Simulation summary

When Ca2Pd3In (space group R-3m) is calculated with MS-B86bl, the ΔH_f is -0.70 eV per atom.
When TaNb2Pd6Al3 (space group No. 65) is calculated with DFT-LDA (remark: doubtful: it includes the strain energy of another functional's geometry), the ΔH_f is -0.63 eV per atom.
When Sc2ZrN3 (space group No. 71) is calculated with HSE06 hybrid DFT, the ΔH_f is -2.05 eV per atom.
We ran HSE06 hybrid DFT on CaCu2SiS4 (space group No. 121) (remark: doubtful: it includes the strain energy of another functional's geometry) and found that its ΔH_f is -0.99 eV per atom.
When Ca3Cd2P4 (space group No. 12) is calculated with MS-PBEl (remark: doubtful: it includes the strain energy of another functional's geometry), the ΔH_f is -0.77 eV per atom.
When BaTiS3 (space group No. 167) is calculated with DFT-LDA, the ΔH_f is -1.83 eV per atom.
We ran r²SCAN+D3(BJ)-ATM+SOC on VRh2Pt (space group No. 40) and found that its ΔH_f is -0.46 eV per atom.
We ran optB88-vdW on Nb6WPt (space group No. 139) (remark: doubtful: it includes the strain energy of another functional's geometry) and found that its ΔH_f is -0.17 eV per atom.
We ran r²SCAN-L on TiCoSi (space group No. 186) and found that its ΔH_f is -0.66 eV per atom.
We ran r2SCAN meta-GGA on Ca5Mg (space group No. 189) and found that its ΔH_f is 0.02 eV per atom.
We ran AM05 on AgZnGe (space group No. 216) and found that its ΔH_f is 0.16 eV per atom.
When IrB2 (space group No. 59) is calculated with rSCAN, the ΔH_f is -0.10 eV per atom.
When Lu4Cu4O4SSe3 (space group No. 99) is calculated with r2SCAN meta-GGA, the ΔH_f is -2.14 eV per atom.
We ran DFT-LDA on W4Cu (space group No. 87) (remark: doubtful: it includes the strain energy of another functional's geometry) and found that its ΔH_f is 0.33 eV per atom.
We ran HSE06 hybrid DFT on La2PdAgGe2 (space group No. 187) (remark: doubtful: it includes the strain energy of another functional's geometry) and found that its ΔH_f is -0.89 eV per atom.
We ran r²SCAN+SOC on Ta3Ti3CN2 (space group No. 156) and found that its ΔH_f is -1.09 eV per atom.
We ran DFT-LDA on Mg2Cd2S3Te (space group R3m) (remark: doubtful: it includes the strain energy of another functional's geometry) and found that its ΔH_f is -0.88 eV per atom.
When K2NaAu3C6 (space group C2/m) is calculated with r2SCAN meta-GGA, the ΔH_f is 0.10 eV per atom.
When Ag2CuSbS4 (space group I-42m) is calculated with rMS-RPBEl (remark: doubtful: it includes the strain energy of another functional's geometry), the ΔH_f is -0.01 eV per atom.
When K3TaS4 (space group No. 217) is calculated with DFT-LDA, the ΔH_f is -1.33 eV per atom.
When VWMoRu (space group No. 216) is calculated with GGA-PBEsol, the ΔH_f is -0.06 eV per atom.
We ran r2SCAN meta-GGA on Rh3Al (space group No. 221) and found that its ΔH_f is -0.48 eV per atom.
We ran r2SCAN meta-GGA on ScZrSnN (space group No. 186) and found that its ΔH_f is -1.34 eV per atom.
We ran GGA-PBEsol on TaIrCu (space group No. 63) and found that its ΔH_f is -0.38 eV per atom.
When AlBP2 (space group No. 31) is calculated with HSE06 hybrid DFT, the ΔH_f is -0.36 eV per atom.
When InAlSb2 (space group No. 123) is calculated with HSE06 hybrid DFT (remark: doubtful: it includes the strain energy of another functional's geometry), the ΔH_f is 0.16 eV per atom.
We ran HSE06 hybrid DFT on HgTa2O6 (space group No. 44) and found that its ΔH_f is -2.31 eV per atom.
We ran MACE-MPA-0+D3(BJ) (machine-learned potential) on SiO2 (space group No. 82) and found that its ΔH_f is -2.98 eV per atom. In experiments on SiO2 (quartz, P3121), the formation enthalpy is -217.5 kcal/mol (298 K).
We ran GGA-PBEsol on MgWSe4 (space group P2/c) and found that its ΔH_f is -0.42 eV per atom.
We ran DFT-LDA on Cu2CdSiSTe3 (space group No. 8) and found that its ΔH_f is -0.15 eV per atom.
We ran DFT-LDA on BaCuP (space group No. 187) and found that its ΔH_f is -0.79 eV per atom.
We ran HSE06 hybrid DFT on Nb3Ru2Mo2 (space group No. 166) and found that its ΔH_f is -0.03 eV per atom.